Within rev-vdW-DF2, atomic hydrogen bound to Mo(110) in the presence of 1.7 preadsorbed acac ligands per nm² (1.75 nm² cell, acac: acetylacetonate) (remark: this method missed its lab check on clean surfaces; the search may have missed a lower arrangement of the layer) is found to have a formation energy (against H2(g)) of -0.78 eV.
Within LAK on r2SCAN geometries, InGaZnO4 (R3m) with [La_Zn] = 7.7×10²⁰ cm⁻³ (6.25% of all Zn sites) (crystal with Ga and Zn in separate layers, periodic array of neutral dopants, at the undoped r2SCAN lattice, no spin-orbit coupling) (remark: the same calculation in HSE06 missed its lab check) is found to have a Fermi level above the valence band edge of 3.037 eV, a rise of the absorption edge of 1.067 eV, an optical effective mass of the electrons of 0.400 m_e and a unscreened plasma energy of 1.63 eV.
Within RPBE//rev-vdW-DF2, the reaction Si2Cl6* → SiCl2SiCl3* + Cl* on Si-terminated Mo3Si(110) precovered with 3.0 CO per nm² (1.35 nm² cell) (remark: DFT didn't follow the whole path; it binds differently on the clean surface; the clean surface's value is doubtful) is found to have an energy of the transition state less that on the clean surface, both relative to the gas of 0.14 eV.
Within DFT-LDA, planar-constrained hexagonal h-AlN doped with Si on 6.25% of cation sites and charge-balanced by 2.08% cation vacancies (clamped to the wurtzite phase's (0001) plane at +1% biaxial strain, one quasi-random Al44Si3N48 cell) (remark: the same calculation in HSE06 missed its lab check) is found to have a computed band gap (counting any defect levels) of 3.48 eV.